Calculated properties

## Pd at the Σ13 (431)[-111] symmetric tilt grain boundary in fcc Cu, one solute atom per 0.98 nm²
RPBE results
remark: the same calculation in r2SCAN missed its lab check
segregation energy from a substitutional site in bulk Cu (negative if bound) (most stable site): -0.23 eV